First-principles data

## SbInPAs (space group R3m), at 1 GPa
r2SCAN+rVV10 results
cell parameter a: 4.051 Å
lattice parameter c: 24.68 Å
ρ: 4.864 g cm⁻³
nearest-neighbor distance averaged over all atoms: 2.600 Å
minimum distance from In to its nearest neighbors: 2.468 Å
longest In–X distance (X = first-shell neighbor): 2.772 Å

## cubic K2VBr6 (space group Fm-3m), FM ordering
r2SCAN results
total magnetic moment per atom: 0.11 μ_B/atom

## MgLi2SnS4 (space group P-42m)
PET-OMAD-S (machine-learned potential) results
lowest optical phonon frequency at Γ (imaginary shown as negative): 101.1 cm⁻¹

## tetragonal NpCo2Si2 (space group I4/mmm)
HSE06 results
remark: not the ground state
density of states N(E) averaged over approximately EF ± 0.2 eV: 0.317 states/eV per atom
spin polarization near EF: 32.54 %
largest atomic spin magnetic moment: 3.214 μ_B

## trigonal Mg6STe5 (space group P3m1)
LDA results
cell volume per atom: 30.3 Å³/atom

## tetragonal Pb3SnSe4 (space group I4/mmm)
r2SCAN results
cell volume per atom: 29.0 Å³/atom

## trigonal Ta3CrAl2C2 (space group P3m1), under biaxial strain of +2% in the (0001) plane
SevenNet-l3i5 (machine-learned potential) results
energy relative to the unstrained structure: 10.01 meV per atom
average in-plane stress (tensile positive): 5.649 GPa

## tetragonal RbZn4As3 (space group P4/mmm), +1% biaxial (001) strain at constant perpendicular cell length
MACE-MPA-0 (machine-learned potential) results
energy relative to the unstrained structure: 1.151 meV per atom
average in-plane stress (tensile positive): 0.763 GPa